DFT results

When S-decorated O vacancy near the interface of amorphous Al$_{2}$O$_{3}$ on amorphous InGaZnO$_{4}$ (0.6 Å into the a-Al$_{2}$O$_{3}$ from interface 1) is calculated with TASK (remark: one site in one model; one charge is only metastable; the passivant doesn't stay bonded at the defect; includes a wider rearrangement of the stack; the same calculation in HSE06 missed its lab check), the trap energy E$_{T}$ − E$_{V}$ for the +3/+2 transition, with respect to the a-InGaZnO$_{4}$ valence band is -0.05 eV.